Simulation summary

crystal, space group, system, functional, remark, polaron stabilization energy [eV]
ordered Hg0.25Cd0.75S, "P-43m, no. 215", hole trapped by its own lattice distortion, r2SCAN+rVV10, no self-trapped carrier was found, 0.00
PtO2N2, "R-3m, no. 166", hole trapped by its own lattice distortion, r2SCAN+rVV10, no self-trapped carrier was found, 0.00